DFT results

Calculations on a (11-20) slab of LiLuSTe [P3m1, trigonal] (10.2 Å thick film) with LDA yield a theoretical Eg^dir of 1.853 eV.
Calculations on the V_Cu (q = 0) defect (next to 10 Cu and 2 Ni) in CoNi2Cu5 [Pm, monoclinic] (32-atom host supercell) with HISS (remark: doubtful: the cells may be in different spin or electronic states, so their differences needn't come from the stated change) yield an electronic DOS in a window of about ±0.4 eV centered on the Fermi energy of 0.217 states/eV per atom, a spin polarization near EF of -8.56 %, a total spin magnetic moment of the cell of 14.29 μB and a max. atomic spin moment ms of 1.916 μB.